transition-state theory on r2SCAN+rVV10 predicts that the reaction O-H* + Hf(NMe2)4 → O-Hf(NMe2)3* + HNMe2 (Hf(NMe2)4 = tetrakis(dimethylamido)hafnium) at a full inhibitor layer of bis(dimethylamino)dimethylsilane (bound by SiMe2(NMe2)2 + H* → SiC4H12N* + C2H7N; 0.7 per nm²) on methylated amorphous SiO2 with 2.8 × 10¹⁴ Si-CH3/cm² and 1.4 × 10¹⁴ OH/cm² (SiOCH model) (at a gas pressure of 10 Pa, in a 1.45 nm² simulation cell) (remark: not checked against measurements; from a constrained structure, not a true saddle; one patch of a glass that a learned potential made; the slab may have a lower form; the top may be a constrained point on the way into the layer; with estimated vibrations) has a Arrhenius activation energy of the reaction from the adsorbed state (250 °C) of 0.56 eV, a log10 of the prefactor of the reaction from the adsorbed state in s⁻¹ (250 °C) of 9.9, a log10 of the rate constant of the reaction from the adsorbed state in s⁻¹ (250 °C) of 4.6, a log10 of the reverse rate constant in s⁻¹ (250 °C) of -1.2 and a log10 of the reaction probability per collision (250 °C) of -7.8.